DFT results

ωB97M-V//r2SCAN+rVV10 gives H₂O₂ on alpha-cristobalite SiO₂(101) bearing 4.9 surface Si-CH₃ groups per nm² (coverage 0.61 per nm², intact) (remark: not checked against measurements) an adsorption energy (negative if bound) of -0.46 eV. r2SCAN meta-GGA predicts that a suspended 0.58 nm diameter [110]-oriented nanowire of tungsten disilicide (WSi₂) in I4/mmm, no. 139 (9 atoms per repeat, as W3Si6) (remark: partly reconstructed from the ideal cut; magnetic here, unlike the bulk, perhaps spuriously) has a largest atomic magnetic moment of 0.44 μB, a lowest atomic magnetic moment (negative if opposed to the largest) of 0.00 μB and a net sum of the atomic magnetic moments (per 9-atom cell) of 1.23 μB. r2SCAN meta-GGA predicts that a Ga atom (bonded to 4 O; 3.88 Å from the defect) at an O vacancy (charge +2; the missing O was bonded to 1 In and 2 Zn; nearest metals Zn at 1.9 Å, Zn at 2.3 Å, In at 2.4 Å, Zn at 3.3 Å and In at 3.3 Å) in a-InGaZnO₄ (cooling rate 270 K/ps) (remark: such values missed their lab check; a learned potential made the glass) has a quadrupole coupling C_Q of ⁷¹Ga of 19.9 MHz and a field-gradient asymmetry η of 0.45. PBE0-D3(BJ)//ωB97X-D3(BJ) gives the gas-phase dissociative electron attachment e⁻ + Sn(iPr)(NMe2) → Sn(NMe2)⁻ + iPr (remark: not checked against measurements) a thermochemical threshold energy at 0 K of 1.24 eV. rev-vdW-DF2//r2SCAN+rVV10 gives the reaction O-H* + AlEt3 → O-AlEt2* + C2H6 (first ligand exchange) on a-Ta₂O₅ surface, OH coverage 4.7 nm⁻² (1.27 nm² cell) (remark: r2SCAN+rVV10 missed its lab check on barriers; one patch of a glass that a learned potential made) an activation barrier (from the adsorbed state) of 0.20 eV, a transition-state energy (relative to the separated reactants) of -1.46 eV and a reverse barrier (from the adsorbed products) of 1.09 eV. r2SCAN+rVV10 gives Ru(acac)3 adsorbed on hydroxylated monoclinic ZrO2(-111), with 4.5 bridging OH per nm² (coverage 0.56 per nm², intact) (remark: partly dissociated, with a bond stretched by over 18%; a bond of the surface opens) a net Bader charge on the adsorbate of -0.13 e, a vacuum level shift on adsorption of -0.80 eV and a magnitude of the adsorbate's Hirshfeld spin moment of 0.98 μB. r2SCAN + dilute-defect thermodynamics with r2SCAN vibrations gives a zirconium vacancy (VZr) in Al₃Zr₄ in P6/mmm, no. 191 (site of multiplicity 2 and symmetry -6m2) (remark: this method missed its lab check on diffusion in compounds; uses lower magnetic states in which it wasn't relaxed) a log10 of the equilibrium concentration per lattice site at 400 °C (stoichiometric crystal) of -27.9, a log10 of the equilibrium concentration per lattice site at 400 °C (0.2 at.% excess Al) of -24.4 and a log10 of the equilibrium concentration per lattice site at 400 °C (0.2 at.% excess Zr) of -31.4. ωB97M-V//ωB97X-D3(BJ) predicts that gas-phase Pt–H bond cleavage in PtH⁻ yielding Pt⁻ + H (remark: not checked against measurements; unsure, as CCSD(T) disagrees; includes a large, rough spin-orbit shift) has a dissociation energy at 0 K of 2.78 eV. r2SCAN-D4//ωB97X-D3(BJ) gives the gas-phase ligand exchange Ru(C2H5)Cp(CO)2 + Al(CH3)3 → Ru(CH3)Cp(CO)2 + Al(C2H5)(CH3)2 (remark: not checked against measurements; a lower saddle may exist) a transition-state enthalpy at 298 K (relative to the separated reactants, singlet path, step 1 of 2) of 106.9 kJ/mol. rev-vdW-DF2 with spin-orbit coupling gives 1L-BN on polar 1L-Al₂Se₃ (α-In₂Se₃ type) (√7×√7 on √3×√3 cells, rotated by 11°, the polar layer strained to fit, the polar layer's dipole away from BN, which lies on its sixfold side) (remark: not checked against measurements) a valence band offset (BN's edge minus the polar layer's) of 0.567 eV and a valence band edge of BN relative to the vacuum below the polar layer of -4.487 eV. r2SCAN meta-GGA predicts that N on O's site in amorphous Ga2O3 (at an O site originally bonded to Ga at 1.83 Å, Ga at 1.93 Å, Ga at 1.95 Å) (remark: a learned potential made the glass; not checked against measurements, and a related check on crystals missed; a single hole may be bound too weakly; one site in one model) has a transition level below conduction band (+1/0) of 1.31 eV, a transition level below conduction band (0/-1) of 1.49 eV, a transition level above valence band (+1/0) of 1.20 eV and a transition level above valence band (0/-1) of 1.02 eV. one-shot HSE06 on r2SCAN+rVV10 orbitals and geometries predicts that a free-standing (101) film of 4 cation layers cut from polar orthorhombic (Pca21) HfO2 (polar axis c, bare) (remark: this method missed its lab check; the k-mesh can miss a band edge) has an ionisation energy (from the bulk band edge, polarization's positive face) of 6.69 eV and an ionisation energy (from the bulk band edge, polarization's negative face) of 7.82 eV.